Calculated properties

short-circuited Pt(001)/PbTiO$_3$(001)/Pt(001) capacitor with a tetragonal P4mm film, 17 cation layers with PbO termination, fcc Pt coherently strained to the film in-plane, ideal abrupt interfaces, single domain, full Ba substitution of the outermost cation plane at the top interface, polarization pointing to the top interface, plane 1 at the bottom interface / r2SCAN+rVV10 (remark: not checked against measurements) / average cation Bader charge in cation layer 1 1.41 e / average cation Bader charge in cation layer 2 2.30 e / average cation Bader charge in cation layer 3 1.43 e / average cation Bader charge in cation layer 4 2.30 e / average cation Bader charge in cation layer 5 1.43 e / average cation Bader charge in cation layer 6 2.30 e
bare Al(111) surface, reaction Et* + H* → C2H6 (ligand's removal by adsorbed hydrogen; following C2H6 → Et* + H*), A = 1.10 nm² per surface cell / r2SCAN+rVV10 / TS distance between the H and C atoms that become bonded 1.62 Å / R(H-Al) in the transition-state geometry, shorter of the two bonds broken 1.97 Å / TS bond length of the longer of the two H–Al bonds that are cleaved 2.51 Å / TS bond length of the C–Al bond that is cleaved 2.23 Å / ν$_i$(TS), lower bound 1249 cm-1
a-In–Ga–Zn–O with cation ratio In:Ga:Zn = 1:3:6, Zn atom (bonded to 3 O and 1 H; to 4 O without the defect; 1.68 Å from the defect) at an O vacancy holding one H (charge +1; as H on metal; the missing O was bonded to 4 Zn; nearest metals Zn at 2.0 Å, Zn at 2.0 Å, Zn at 2.9 Å, Zn at 2.9 Å and Zn at 3.3 Å) / HSE06 on r2SCAN geometries (remark: such values missed their lab check; a learned potential made the glass) / ⁶⁷Zn quadrupolar coupling constant C_Q 20.1 MHz
a free-standing (111) film of 6 cation layers cut from monoclinic (P21/c) Hf0.5Zr0.5O2, Hf and Zr in alternate planes, bare, doped with 1 Si for Hf per 49 Å² cell, dopants in the outermost cation layer / r2SCAN+rVV10 (remark: this method missed its lab check; includes a lasting rearrangement of the host) / segregation energy relative to the film center (negative = favorable) -1.905 eV per Si
gaseous V(OiPr)2, name: diisopropoxovanadium / binary-encounter-Bethe (BEB) theory on G0W0 levels//ωB97X-D3(BJ) (remark: not checked against measurements) / electron-impact ionization rate constant (Maxwellian EEDF, T$_e$ = 2 eV) 8e-16 m³/s / electron-impact ionization rate constant (Maxwellian EEDF, T$_e$ = 3 eV) 5.6e-15 m³/s / electron-impact ionization rate constant (Maxwellian EEDF, T$_e$ = 5 eV) 3.5e-14 m³/s / electron-impact ionization rate constant (Maxwellian EEDF, T$_e$ = 10 eV) 1.8e-13 m³/s
amorphous InGaZnO4 with 6.9 OH per nm², band of the O-H stretch of OH bonded to Ga (one mode per cell) at the reacting site after the step O-H* + O-AlMe2* → (O)2AlMe* + CH4 (earlier: AlMe3 monomer binds at O-H and loses Me as CH4), 1.2 nm² cell / r2SCAN+rVV10 (remark: not checked against measurements; one small patch, and a learned potential made the glass; noisy force constants; the product may have lower forms) / IR intensity per cell with the field normal to the surface 8.6 km/mol
monoclinic HfO$_2$, nearest-neighbor Cu$_{\mathrm{i}}$–Al$_{\mathrm{Hf}}$ pair, charge +3, spin 1/2, about C1 symmetry, nucleus: Cu with 5 O at 1.80 to 2.36 Å, 1 Al at 2.53 Å and 1 Hf at 2.68 Å, part of the defect, 3.24 Å from the atom with the most spin / r2SCAN on HSE06 geometries (remark: transition-metal guests' couplings missed their lab check) / isotropic ⁶³Cu HFCC -2.06 MHz / axial hyperfine parameter b of copper-63 (A∥ = a$_{iso}$ + 2b) -2.29 MHz
hydrogen-free a-SiOC containing 9 at.% carbon (Si$_{42}$C$_{10}$O$_{64}$ cell), reaction Si-O + H2S → Si-SH + H-O of one molecule with one Si-O bond, one bond chosen as representative, 1.63 Å long, coordination 4 O at the attacked Si and 2 Si at the leaving O, angle at that O 134° / rev-vdW-DF2 on r2SCAN+rVV10 geometries (remark: barely checked against measurements; the glass is a bond-switching model; probably about 0.2 eV too low, to judge by coupled cluster on molecules) / TS energy (relative to the isolated molecule and bare glass) 2.35 eV / activation energy relative to the molecule's lowest-energy state next to the bond 2.83 eV
SiHCl$_3$ adsorbed on a CoSi$_2$(111) slab, Si-terminated and precovered with 4.0 Cp per nm², in-plane cell area 1.49 nm² / optB88-vdW//rev-vdW-DF2 (remark: the same calculation in rev-vdW-DF2 missed its lab check on clean surfaces; the layer has a lower arrangement that the search missed; the clean surface's cell may differ in width) / shift in adsorption energy vs. the clean surface (positive if weaker) -0.10 eV
(Mg, Ti) co-doped layered hexagonal AlN with 8.33% Mg and 8.33% Ti on the cation sites, layers held flat, film constrained in plane to the (0001) net of the wurtzite phase, equibiaxial strain -2%, alloy modeled by one Al$_{40}$Mg$_4$Ti$_4$N$_{48}$ SQS / HSE06 on r2SCAN+rVV10 geometries (remark: this method missed its lab check) / calculated bandgap energy (counting any defect levels) 2.29 eV
bare Rh(111) surface, band of the rock of CH3 bonded to C (mixed with the wag of CH2 bonded to C and Zn; the 2nd highest in wavenumber of 4 such; one mode per cell) at the reacting site after the step ZnEt2 → ZnEt* + Et*, in-plane cell area of 1.0 nm² / r2SCAN+rVV10 (remark: the product may have lower forms) / weight of the assigned motion in the band 49 %
otherwise H-covered Ge(001)-2×1, with its top layer of Si, band of the Si-H stretch of SiH2 bonded to two Ge (the lower in wavenumber of 2 such; one mode per cell) at the reacting site before the step Cl* + H* → HCl(g) (with both atoms from the first of two neighbouring top atoms that aren't dimerised (SiH-Cl and SiH-H); each site atom also has an outer H), 2.6 nm² cell / r2SCAN+rVV10 (remark: not checked against measurements) / IR intensity per cell with the field normal to the surface 4.2 km/mol
GaN, nearest-neighbor V$_{\mathrm{Ga}}$–Sc$_{\mathrm{Ga}}$ pair, charge state 0, total spin 3/2, point group approx. Cs / DD-PBE0 on HSE06 geometries / net unpaired spin on all gallium atoms combined -0.03 electrons / net unpaired spin on all nitrogen atoms combined 3.03 electrons / net unpaired spin on all scandium atoms combined 0.00 electrons
SiH$_2$I$_2$* → SiH$_2$I* + I* step on NbSi$_2$(10-12) with Si termination and 5.2 I per nm² preadsorbed, in-plane cell area 1.53 nm² / RPBE//rev-vdW-DF2 (remark: the surface itself rearranges; an adsorbed state may be short-lived; a lower path, on which other bonds change too, may exist) / reverse E$_a$ relative to isolated adsorbed products 2.12 eV
Mo$_3$Si (No. 223), Ni$_{\mathrm{Si}}$ center, chemical potentials bounded by the elemental phases or spontaneous vacancy formation, competing compounds not considered / RPBE on r2SCAN geometries (remark: not checked against measurements) / solution energy of Ni under Mo-rich conditions, relative to bulk Ni -0.15 eV / solution energy of Ni under Si-rich conditions, relative to bulk Ni 1.07 eV
amorphous indium-zinc oxide (5:1 In:Zn), In atom (neighbours O at 2.02, 2.05, 2.10 and 2.13 Å; H at 2.25 Å; nearest metal Zn at 2.97 Å; 2.25 Å from the defect) at an O vacancy with one H 2.5 Å away (charge 0; as H on metal; the missing O was bonded to 3 In and 1 Zn; the metals nearest to the vacant site are In at 2.0 Å, In at 2.4 Å, In at 2.5 Å, In at 2.5 Å and Zn at 3.7 Å) / HSE06 on r2SCAN geometries (remark: not checked against measurements; a learned potential made the glass; it may ionize in a larger cell; this method's Ga and In couplings were 30 to 70% too small in two measured radicals; the isotropic part lacks core polarization; this form is never the stable one in HSE06) / ¹¹⁵In isotropic hyperfine coupling constant 66.0 MHz / principal value of A(¹¹⁵In) with the smallest magnitude 59.8 MHz / intermediate-magnitude principal value of the ¹¹⁵In hyperfine tensor 59.8 MHz / ¹¹⁵In HFCC (largest-magnitude principal component) 78.3 MHz